Simulation summary

Crystal  Space group  Case  Theory  Result
Ti3Sn  Cmcm  uniaxial [010] strain of +1%  r2SCAN  maximum distance from Ti to its first-shell neighbors 3.089 Å; average lateral strain -0.298 %
Ti2NiAl5  P2  external pressure of 8 GPa  PBEsol  maximum distance from Ti to its first-shell neighbors 2.823 Å; relative volume variation -6.093 %
Sr4ZrTi3O12  Pmmm  external pressure of 2 GPa  PBEsol  maximum distance from Ti to its first-shell neighbors 1.981 Å; relative volume variation -1.091 %
TiVSi4  Amm2  +1.2% biaxial strain in the (001) plane  PBEsol  maximum distance from Ti to its first-shell neighbors 2.768 Å; εzz (z normal to the (001) plane) -0.932 %